HISS gives the (112̄0) facet of HfTaCN (R3̄m) (film 4.8 angstroms in thickness) a theoretical bandgap of 0.00 eV.

HSE06 gives a (101̄0)-oriented slab of Ca₂YGa₆ (~13 Å slab cut parallel to {11-20} of the hexagonal parent structure, with Sc occupying the outermost Ca sites) a theoretical bandgap of 0.00 eV.